Relaxed structures from a DFT study of interstitial H near the interface of amorphous ZrO2 on amorphous Al2O3

They can include metastable forms and reference structures, such as a clean host or a free molecule. Learned potentials proposed many of the starting structures, and made any amorphous part.

A periodic cell (Al52HO158Zr40, charge -1), relaxed in r2SCAN:
251
Lattice="11 0 0 0 11 0 0 0 23.5601" pbc="T T T"
Al 3.26 7.124 0.042
O 0.668 4.47 0.13
Zr 0.004 6.526 0.148
Zr 4.704 2.25 0.361
Zr 1.107 9.428 0.377
O 9.53 3.042 0.507
O 3.716 5.394 0.505
O 7.132 7.25 0.526
O 2.209 0.127 0.616
Zr 7.959 1.693 0.686
Zr 4.597 10.105 0.845
O 10.139 8.289 1.062
Zr 8.07 8.905 1.055
O 1.689 7.496 1.225
O 4.391 7.75 1.329
O 8.585 10.928 1.458
O 7.397 5.007 1.628
O 0.818 1.91 1.672
O 6.319 9.72 1.787
O 4.36 1.045 1.89
Zr 5.319 5.821 1.855
O 4.956 3.676 1.987
Zr 10.911 3.73 2.128
O 10.184 5.85 2.109
O 0.88 9.681 2.458
O 3.442 9.873 2.546
O 6.938 1.629 2.6
Zr 2.116 0.532 2.729
O 1.548 4.292 3.016
Zr 2.973 7.986 3.12
Zr 10.663 7.975 3.075
O 8.52 8.916 3.131
O 3.906 6.174 3.328
Zr 8.253 5.33 3.421
O 6.613 6.697 3.416
Zr 7.4 10.775 3.354
Zr 5.16 2.435 3.57
O 9.454 3.578 3.603
O 1.3 6.982 3.856
O 3.317 1.567 4.073
O 6.911 3.922 4.247
O 8.996 0.656 4.312
O 0.983 0.702 4.447
O 9.398 6.926 4.421
Zr 2.559 5.058 4.502
O 6.122 9.633 4.514
O 4.348 3.972 4.667
Zr 7.464 7.948 4.89
O 3.435 8.508 5.032
O 10.973 8.919 4.97
Zr 8.329 2.481 5.052
O 6.41 1.522 5.209
Zr 10.431 10.78 5.539
O 1.788 3.418 5.597
O 7.517 5.969 5.729
O 8.595 9.487 5.754
Zr 2.319 1.428 5.925
Zr 5.758 4.812 5.967
Zr 10.856 7.147 6.116
Zr 4.751 9.464 6.126
O 1.574 5.939 6.17
O 4.124 0.439 6.305
O 10.085 1.976 6.283
O 10.171 5.158 6.301
O 4.163 6.015 6.45
O 6.473 8.319 6.673
O 7.75 3.425 6.762
O 1.308 10.872 6.784
O 4.849 3.299 7.176
Zr 0.736 4.12 7.185
Zr 5.761 1.446 7.369
O 1.088 8.104 7.479
O 7.799 0.802 7.571
Zr 8.476 5.219 7.554
Zr 7.802 9.692 7.593
O 9.945 10.481 7.618
Zr 2.854 6.916 7.702
O 9.399 7.28 7.709
O 1.621 2.344 7.895
O 5.819 10.396 7.932
O 6.413 5.316 7.97
O 3.739 8.771 7.955
Zr 9.551 1.627 8.231
O 10.03 3.738 8.454
O 1.528 5.449 8.549
Zr 0.768 9.892 8.465
O 4.009 1.036 8.927
Zr 5.104 4.231 9.022
O 6.195 2.436 9.194
O 4.096 6.074 9.425
O 0.042 0.79 9.521
O 8.402 9.278 9.5
Zr 4.327 10.069 9.525
O 8.579 5.569 9.6
Zr 2.254 1.794 9.778
O 3.22 3.665 9.781
O 2.211 10.442 9.843
Zr 9.488 7.435 9.916
O 8.927 2.164 10.127
O 0.065 8.731 10.063
O 5.799 8.503 10.152
O 2.296 7.423 10.284
Zr 2.123 5.337 10.488
Zr 9.604 4.044 10.622
O 0.831 3.71 10.657
O 5.843 10.956 10.711
Zr 5.623 1.904 11.074
O 5.609 4.062 11.066
O 10.669 6.065 11.097
Zr 4.493 7.282 11.08
Zr 7.299 9.615 11.194
Zr 10.207 0.847 11.453
O 3.708 1.643 11.465
O 3.695 9.127 11.466
O 8.469 7.846 11.607
Zr 1.579 8.957 11.575
O 1.296 1.436 11.777
O 8.245 0.325 11.943
O 8.255 4.465 12.169
O 3.257 5.918 12.198
O 6.183 6.564 12.22
O 10.177 2.722 12.275
Al 6.53 4.829 12.292
O 10.962 10.108 12.306
Al 0.888 3.17 12.38
Al 2.751 1.224 12.916
O 6.492 2.111 12.913
Al 10.785 6.282 12.874
O 1.148 7.455 13.025
Al 7.569 7.348 13.124
O 0.685 4.782 13.223
O 6.976 9.098 13.171
O 2.126 10.473 13.417
Al 8.13 1.341 13.509
O 2.224 2.896 13.565
O 9.121 6.321 13.7
O 4.274 0.634 13.796
Al 2.755 6.584 13.798
O 9.828 0.744 13.87
O 6.619 4.601 14.059
Al 8.411 4.553 14.146
O 3.568 8.18 14.132
Al 0.327 10.673 14.066
Al 5.64 1.537 14.374
Al 3.607 10.013 14.418
O 8.649 2.82 14.469
O 7.034 0.469 14.716
O 4.392 5.842 14.652
Al 6.859 9.696 14.835
Al 1.525 4.082 14.852
O 6.782 7.309 14.906
O 0.857 1.188 15.103
Al 10.224 2.114 15.102
O 1.961 5.822 15.247
Al 4.917 7.515 15.171
Al 5.4 4.592 15.319
O 5.19 9.488 15.428
O 10.822 9.619 15.381
O 10.829 3.824 15.499
O 5.228 2.773 15.592
O 8.224 9.178 15.829
O 3.109 10.832 15.938
O 8.427 5.206 15.976
Al 8.198 7.309 16.09
Al 2.193 1.341 16.233
O 2.391 3.189 16.18
O 9.974 7.073 16.391
O 9.637 1.214 16.512
Al 10.243 5.189 16.617
Al 9.294 10.419 16.565
Al 0.053 8.448 16.674
O 4.281 7.321 16.825
Al 2.288 6.243 16.987
O 5.844 4.889 17.062
Al 4.322 10.309 17.186
O 1.618 7.901 17.325
Al 5.516 2.376 17.369
O 7.249 2.856 17.546
Al 7.629 4.677 17.515
O 0.734 5.471 17.53
O 5.344 0.692 17.605
O 7.325 7.177 17.661
Al 8.516 1.664 17.761
O 10.349 9.69 17.799
O 7.992 10.993 17.818
O 2.529 1.531 17.937
Al 2.548 3.371 17.973
Al 5.576 7.612 17.975
O 9.581 4.39 18.124
O 3.189 5.155 18.086
O 5.477 9.321 18.153
O 2.933 10.059 18.364
O 4.416 3.149 18.599
Al 4.9 4.964 18.649
Al 2.114 8.638 18.864
Al 6.74 10.341 18.866
O 1.166 3.492 19.141
Al 0.164 4.983 19.205
O 7.586 5.148 19.248
O 9.136 2.076 19.323
O 5.284 6.584 19.342
Al 10.704 10.362 19.4
Al 2.731 0.481 19.455
Al 7.933 7.04 19.46
O 0.881 0.603 19.731
O 9.65 6.966 19.653
O 7.476 8.923 19.7
Al 8.784 3.866 19.782
O 0.676 8.97 19.836
O 1.082 6.234 20.128
O 3.035 7.914 20.143
O 6.663 0.427 20.349
Al 1.001 2.26 20.405
O 2.756 1.962 20.495
O 5.302 4.447 20.462
O 9.427 10.749 20.499
Al 3.954 3.202 20.618
Al 10.962 7.545 20.586
Al 8.241 1.28 20.684
O 10.23 4.249 20.738
O 3.882 10.617 20.676
O 7.768 3.051 21.008
Al 2.65 6.3 20.987
Al 5.679 6.131 21.162
O 7.196 7.045 21.158
O 2.93 4.508 21.325
Al 7.162 8.778 21.434
Al 3.924 8.9 21.38
Al 5.318 0.328 21.672
O 5.056 2.259 21.673
Al 6.36 3.555 21.841
O 4.273 6.966 21.912
O 5.581 9.401 22
O 0.418 2.386 22.089
Al 9.541 10.61 22.244
O 0.009 8.024 22.29
O 8.601 1.071 22.407
Al 10.28 3.805 22.559
O 6.359 5.18 22.553
O 1.902 6.317 22.629
O 8.379 9.329 22.584
O 9.367 5.468 22.945
H 3.981 0.398 22.957
O 3.022 8.928 22.988
O 0.058 10.897 23.022
Al 2.448 4.512 23.115
O 6.071 0.562 23.432
O 2.742 2.751 23.44
Al 1.253 1.531 23.497
O 6.596 2.993 23.532
Al 7.719 5.685 23.552

A periodic cell (Al52HO158Zr40, charge -1), relaxed in r2SCAN:
251
Lattice="11 0 0 0 11 0 0 0 23.5601" pbc="T T T"
O 0.686 4.513 0.125
Al 3.254 7.148 0.07
Zr 0.001 6.55 0.16
Zr 4.62 2.271 0.425
Zr 1.083 9.458 0.381
O 9.575 3.099 0.504
O 3.714 5.435 0.548
O 7.014 7.228 0.547
O 2.35 0.016 0.765
Zr 8.117 1.78 0.827
O 10.057 8.262 1.069
Zr 7.991 8.893 1.087
Zr 4.408 9.995 1.061
O 1.639 7.527 1.254
O 4.319 7.812 1.423
O 8.536 10.92 1.465
O 0.897 1.907 1.576
O 7.425 4.971 1.597
O 6.269 9.813 1.768
Zr 5.33 5.815 1.885
O 4.345 1.111 2.01
O 4.997 3.703 2.003
Zr 0.016 3.72 2.099
O 10.198 5.835 2.121
O 0.824 9.697 2.469
O 6.962 1.641 2.612
Zr 2.087 0.59 2.786
O 3.419 9.901 2.86
O 1.611 4.285 3.044
Zr 10.633 8.008 3.059
O 8.465 8.919 3.133
Zr 2.926 7.972 3.263
Zr 8.312 5.315 3.373
O 3.905 6.182 3.368
O 6.641 6.674 3.397
Zr 7.377 10.776 3.427
O 9.486 3.546 3.536
Zr 5.169 2.417 3.59
O 1.237 7.001 3.917
O 3.286 1.63 4.134
O 9.032 0.684 4.238
O 6.95 3.922 4.229
O 9.379 6.937 4.409
O 0.952 0.753 4.48
O 6.05 9.56 4.485
Zr 2.615 5.021 4.565
O 4.393 3.964 4.678
Zr 7.45 7.927 4.89
Zr 8.346 2.485 5.015
O 10.916 8.94 4.976
O 6.451 1.452 5.162
O 3.395 8.348 5.211
Zr 10.404 10.805 5.537
O 1.799 3.417 5.642
O 7.514 5.98 5.746
O 8.499 9.595 5.694
Zr 2.324 1.426 5.975
Zr 5.816 4.766 5.983
Zr 10.887 7.145 6.08
Zr 4.751 9.447 6.147
O 1.593 5.928 6.176
O 4.134 0.417 6.29
O 10.036 1.96 6.28
O 10.184 5.161 6.291
O 4.173 5.923 6.489
O 7.713 3.444 6.72
O 6.477 8.309 6.681
O 1.304 10.86 6.785
O 4.847 3.263 7.177
Zr 0.739 4.139 7.215
Zr 5.755 1.428 7.404
Zr 8.486 5.235 7.55
O 1.085 8.097 7.467
O 7.785 0.804 7.628
Zr 7.799 9.691 7.59
O 9.931 10.466 7.602
Zr 2.877 6.921 7.673
O 9.384 7.304 7.675
O 1.576 2.337 7.913
O 5.812 10.375 7.927
O 6.428 5.292 7.993
O 3.745 8.765 7.99
Zr 9.55 1.62 8.248
O 10.011 3.74 8.438
Zr 0.759 9.88 8.463
O 1.534 5.474 8.556
O 3.983 1.026 8.886
Zr 5.081 4.229 9.02
O 6.174 2.432 9.206
O 4.089 6.08 9.435
O 0.018 0.766 9.527
O 8.403 9.289 9.5
Zr 4.317 10.073 9.543
O 8.597 5.588 9.588
Zr 2.248 1.791 9.784
O 3.204 3.663 9.785
O 2.199 10.444 9.843
Zr 9.486 7.452 9.912
O 8.927 2.177 10.129
O 0.066 8.732 10.065
O 5.797 8.515 10.16
O 2.294 7.433 10.317
Zr 2.113 5.357 10.502
O 0.82 3.718 10.646
Zr 9.61 4.057 10.621
O 5.852 10.976 10.683
Zr 5.636 1.914 11.102
O 5.604 4.07 11.062
O 10.679 6.077 11.092
Zr 4.488 7.291 11.085
Zr 7.295 9.625 11.192
Zr 10.195 0.855 11.465
O 3.717 1.619 11.452
O 3.698 9.146 11.469
O 8.473 7.859 11.603
Zr 1.577 8.972 11.586
O 1.297 1.446 11.767
O 8.229 0.347 11.941
O 8.258 4.473 12.147
O 3.264 5.921 12.207
O 6.188 6.583 12.206
O 10.181 2.732 12.279
Al 6.536 4.851 12.273
O 10.947 10.114 12.311
Al 0.891 3.179 12.373
Al 2.751 1.23 12.91
O 6.482 2.124 12.935
Al 10.794 6.294 12.87
O 1.151 7.47 13.035
Al 7.572 7.361 13.124
O 0.703 4.795 13.206
O 6.981 9.113 13.17
O 2.12 10.475 13.391
Al 8.119 1.352 13.518
O 2.234 2.906 13.549
O 9.129 6.328 13.683
O 4.26 0.648 13.813
Al 2.765 6.594 13.81
O 9.817 0.748 13.87
O 6.632 4.645 14.036
Al 8.419 4.568 14.134
O 3.571 8.194 14.128
Al 0.323 10.682 14.067
Al 5.629 1.543 14.402
Al 3.593 10.016 14.409
O 8.647 2.835 14.461
O 7.035 0.478 14.716
O 4.394 5.881 14.658
Al 1.535 4.083 14.847
Al 6.869 9.708 14.839
O 6.792 7.328 14.903
O 0.859 1.203 15.07
Al 10.222 2.126 15.094
Al 4.925 7.548 15.182
Al 5.417 4.637 15.297
O 1.96 5.825 15.253
O 5.196 9.498 15.425
O 10.827 9.644 15.407
O 5.22 2.844 15.538
O 10.831 3.836 15.475
O 8.238 9.188 15.827
O 3.055 10.779 15.924
O 8.43 5.221 15.954
Al 8.207 7.316 16.089
Al 2.199 1.33 16.206
O 2.382 3.192 16.179
O 9.984 7.079 16.382
O 9.641 1.225 16.509
Al 10.235 5.181 16.606
Al 9.327 10.424 16.556
Al 0.056 8.453 16.694
O 4.331 7.379 16.845
O 5.866 4.916 17.04
Al 2.242 6.224 17.002
Al 4.347 10.295 17.147
Al 5.498 2.412 17.301
O 1.619 7.895 17.338
O 5.287 0.74 17.365
O 7.24 2.845 17.504
Al 7.648 4.646 17.489
O 0.705 5.471 17.542
O 7.357 7.185 17.671
Al 8.506 1.663 17.754
O 10.342 9.687 17.828
O 8.024 10.979 17.817
O 2.511 1.519 17.9
Al 2.527 3.351 17.99
Al 5.615 7.642 17.998
O 9.549 4.347 18.08
O 3.182 5.168 18.086
O 5.551 9.367 18.186
O 2.973 10.046 18.35
O 4.433 3.174 18.551
Al 4.909 4.985 18.614
Al 2.134 8.644 18.867
Al 6.897 10.236 18.91
O 1.126 3.501 19.154
Al 0.147 5.014 19.227
O 7.593 5.116 19.228
O 9.093 2.067 19.333
Al 2.702 0.484 19.413
O 5.309 6.591 19.351
Al 7.992 6.957 19.449
Al 10.698 10.369 19.435
O 9.719 6.891 19.623
O 0.866 0.625 19.667
O 7.646 8.844 19.716
Al 8.79 3.851 19.774
O 0.689 8.977 19.844
O 1.123 6.238 20.138
O 3.056 7.913 20.147
O 6.694 0.433 20.273
O 2.797 2.028 20.348
Al 1.034 2.237 20.427
O 5.352 4.435 20.436
Al 3.994 3.228 20.574
Al 10.995 7.539 20.586
O 9.466 10.794 20.606
Al 8.255 1.281 20.735
O 10.193 4.345 20.722
O 3.805 10.619 20.669
Al 2.685 6.311 20.991
O 7.853 3.057 21.097
Al 5.69 6.078 21.177
O 7.248 6.937 21.178
O 2.981 4.53 21.332
Al 5.262 0.291 21.449
Al 7.213 8.673 21.418
Al 3.948 8.889 21.37
O 5.068 2.229 21.596
O 5.646 9.363 21.725
Al 6.375 3.461 21.861
O 4.305 6.953 21.932
H 1.931 0.596 22.06
O 0.329 2.457 22.055
O 0.011 8.041 22.292
Al 9.46 10.594 22.358
O 8.372 0.966 22.507
Al 10.281 3.87 22.521
O 6.332 5.067 22.606
O 1.923 6.348 22.636
O 8.352 9.252 22.621
O 9.355 5.508 22.956
O 3.07 8.922 23.008
Al 2.464 4.558 23.105
O 5.033 0.357 23.228
Al 1.345 1.422 23.299
O 10.884 10.894 23.278
O 2.769 2.806 23.424
O 6.571 2.709 23.522
Al 7.695 5.702 23.532

A periodic cell (Al52HO158Zr40, net moment 1 μB), relaxed in r2SCAN:
251
Lattice="11 0 0 0 11 0 0 0 23.5601" pbc="T T T"
Al 7.749 5.693 -0.002
O 0.686 4.489 0.129
Al 3.279 7.127 0.052
Zr 0.026 6.544 0.158
Zr 4.597 2.259 0.377
Zr 1.104 9.445 0.38
O 9.586 3.091 0.51
O 3.691 5.379 0.549
O 2.292 0.125 0.574
O 7.08 7.223 0.561
Zr 8.11 1.779 0.814
Zr 4.474 9.982 1.024
O 10.098 8.276 1.051
Zr 8.037 8.905 1.061
O 1.68 7.529 1.249
O 4.378 7.743 1.393
O 8.589 10.924 1.42
O 7.449 4.96 1.62
O 0.819 1.911 1.664
O 6.302 9.805 1.75
Zr 5.386 5.811 1.925
O 4.317 1.082 1.984
O 5.007 3.686 2.007
O 10.219 5.85 2.12
Zr 10.994 3.781 2.154
O 0.783 9.764 2.402
O 6.953 1.603 2.587
O 3.348 9.861 2.702
Zr 2.094 0.588 2.76
O 1.615 4.297 3.058
Zr 10.637 8.025 3.064
O 8.488 8.918 3.117
Zr 2.956 7.925 3.233
Zr 8.301 5.315 3.43
O 3.928 6.143 3.37
O 6.631 6.675 3.397
Zr 7.407 10.771 3.443
Zr 5.171 2.389 3.566
O 9.491 3.575 3.579
O 1.252 7.024 3.895
O 3.291 1.598 4.117
O 9.062 0.699 4.214
O 6.943 3.907 4.229
O 9.387 6.942 4.406
O 0.985 0.724 4.466
O 6.058 9.552 4.464
Zr 2.641 4.998 4.599
O 4.394 3.918 4.69
Zr 7.458 7.939 4.893
Zr 8.345 2.474 5.035
O 10.918 8.942 4.967
O 6.48 1.421 5.142
O 3.42 8.396 5.139
Zr 10.418 10.813 5.53
O 1.802 3.399 5.642
O 7.52 5.963 5.71
O 8.491 9.622 5.669
Zr 2.339 1.408 5.974
Zr 5.807 4.754 5.985
Zr 10.884 7.143 6.088
Zr 4.762 9.443 6.146
O 1.586 5.922 6.171
O 4.152 0.412 6.283
O 10.042 1.953 6.28
O 10.179 5.16 6.292
O 4.152 5.921 6.45
O 7.707 3.438 6.726
O 6.494 8.303 6.672
O 1.307 10.855 6.782
O 4.852 3.256 7.186
Zr 0.732 4.123 7.216
Zr 5.76 1.42 7.421
Zr 8.483 5.23 7.549
O 1.093 8.089 7.465
O 7.792 0.803 7.632
Zr 7.812 9.692 7.589
O 9.935 10.455 7.59
Zr 2.869 6.904 7.691
O 9.376 7.31 7.66
O 1.572 2.325 7.914
O 5.824 10.365 7.927
O 6.417 5.297 7.976
O 3.753 8.75 7.968
Zr 9.559 1.614 8.257
O 10.004 3.736 8.435
Zr 0.757 9.874 8.466
O 1.529 5.455 8.553
O 3.987 1.013 8.877
Zr 5.09 4.218 9.031
O 6.179 2.421 9.217
O 4.093 6.066 9.425
O 0.015 0.749 9.529
O 8.404 9.289 9.5
Zr 4.319 10.059 9.54
O 8.592 5.585 9.581
Zr 2.253 1.782 9.784
O 3.209 3.654 9.781
O 2.203 10.435 9.835
Zr 9.479 7.447 9.917
O 8.932 2.171 10.131
O 0.065 8.72 10.059
O 5.798 8.505 10.156
O 2.295 7.421 10.293
Zr 2.115 5.345 10.503
O 0.818 3.713 10.645
Zr 9.604 4.055 10.628
O 5.844 10.964 10.681
Zr 5.64 1.901 11.116
O 5.602 4.059 11.07
O 10.664 6.071 11.095
Zr 4.492 7.28 11.081
Zr 7.292 9.622 11.195
Zr 10.192 0.85 11.471
O 3.719 1.608 11.453
O 3.694 9.13 11.462
O 8.467 7.854 11.605
Zr 1.576 8.96 11.583
O 1.298 1.44 11.765
O 8.221 0.346 11.944
O 8.25 4.465 12.154
O 3.261 5.919 12.202
O 6.184 6.572 12.21
O 10.181 2.729 12.281
Al 6.527 4.839 12.288
O 10.951 10.108 12.305
Al 0.891 3.174 12.372
Al 2.751 1.225 12.914
O 6.479 2.12 12.948
Al 10.786 6.287 12.874
O 1.148 7.462 13.027
Al 7.565 7.355 13.125
O 0.7 4.79 13.206
O 6.972 9.107 13.17
O 2.121 10.469 13.401
Al 8.117 1.344 13.527
O 2.234 2.903 13.546
O 9.12 6.322 13.691
O 4.258 0.641 13.821
Al 2.762 6.59 13.807
O 9.818 0.742 13.868
O 6.623 4.629 14.051
Al 8.411 4.559 14.143
O 3.566 8.189 14.136
Al 0.327 10.677 14.064
Al 5.627 1.535 14.412
Al 3.59 10.014 14.426
O 8.648 2.827 14.466
O 7.032 0.469 14.727
O 4.389 5.867 14.661
Al 1.533 4.082 14.841
Al 6.86 9.697 14.842
O 6.782 7.321 14.905
O 0.861 1.198 15.073
Al 10.226 2.123 15.091
O 1.956 5.825 15.25
Al 4.917 7.535 15.183
Al 5.403 4.617 15.311
O 5.189 9.494 15.44
O 10.822 9.638 15.398
O 10.832 3.833 15.481
O 5.217 2.819 15.568
O 8.232 9.177 15.827
O 3.061 10.788 15.948
O 8.423 5.209 15.964
Al 8.204 7.307 16.082
Al 2.188 1.328 16.224
O 2.386 3.185 16.173
O 9.978 7.075 16.382
O 9.651 1.225 16.508
Al 9.324 10.422 16.538
Al 10.234 5.181 16.605
Al 0.053 8.449 16.684
O 4.312 7.357 16.846
Al 2.253 6.238 16.992
O 5.841 4.888 17.065
Al 4.34 10.296 17.172
Al 5.494 2.407 17.339
O 1.62 7.907 17.336
O 5.283 0.733 17.451
O 7.238 2.848 17.536
Al 7.632 4.659 17.504
O 0.706 5.487 17.535
Al 8.512 1.663 17.749
O 7.348 7.152 17.664
O 10.337 9.685 17.814
O 8.016 10.985 17.79
O 2.465 1.533 17.934
Al 2.506 3.377 17.968
Al 5.605 7.617 17.992
O 9.553 4.366 18.102
O 3.175 5.167 18.082
O 5.536 9.341 18.19
O 2.966 10.057 18.383
O 4.39 3.155 18.596
Al 4.886 4.972 18.641
Al 2.127 8.642 18.873
Al 6.887 10.236 18.872
O 1.121 3.526 19.13
Al 0.116 5.04 19.214
O 7.584 5.114 19.249
O 9.114 2.054 19.329
Al 2.658 0.489 19.439
O 5.297 6.58 19.355
Al 8.002 6.958 19.44
Al 10.67 10.359 19.419
O 9.731 6.838 19.639
O 0.831 0.615 19.73
O 7.672 8.851 19.669
Al 8.773 3.833 19.78
O 0.672 8.973 19.838
O 1.11 6.228 20.152
O 3.042 7.9 20.158
O 6.681 0.403 20.261
Al 0.956 2.286 20.382
O 2.711 1.981 20.469
O 5.3 4.436 20.472
Al 3.945 3.192 20.575
Al 10.996 7.536 20.594
O 9.428 10.777 20.571
Al 8.23 1.273 20.714
O 10.212 4.248 20.738
O 3.722 10.617 20.745
O 7.783 3.029 21.046
Al 2.677 6.287 20.987
O 7.255 6.978 21.15
Al 5.721 6.085 21.164
O 2.914 4.497 21.309
Al 5.248 0.277 21.425
Al 7.236 8.71 21.375
Al 3.944 8.87 21.371
O 5.048 2.186 21.557
O 5.643 9.353 21.688
Al 6.329 3.463 21.856
O 4.308 6.921 21.939
O 0.38 2.386 22.082
O 0.045 8.051 22.299
Al 9.495 10.618 22.32
O 8.427 0.997 22.487
Al 10.299 3.841 22.54
O 6.437 5.091 22.564
O 1.931 6.327 22.643
O 8.377 9.277 22.594
O 9.397 5.503 22.949
O 3.093 8.914 23.026
Al 2.43 4.496 23.077
O 0.029 10.942 23.079
O 5.07 0.347 23.208
H 4.563 4.327 23.26
O 2.675 2.725 23.418
Al 1.214 1.501 23.482
O 6.563 2.688 23.498
